Calculations on the reaction aniline → NHPh* + H* (by N-H scission) on hydroxylated (-111) surface of monoclinic ZrO$_{2}$, with 4.5 bridging OH groups per nm² (lateral cell area 1.33 nm², under 10 Pa of gas) with transition-state theory on r²SCAN+rVV10 (remark: this method missed its lab check on sticking probabilities; includes a rearrangement of the surface; with estimated vibrations) yield a log10 of the prefactor of the reaction from the adsorbed state in s⁻¹ (250 °C) of 12.4 and a log10 of the rate constant of the reaction from the adsorbed state in s⁻¹ (250 °C) of 5.2.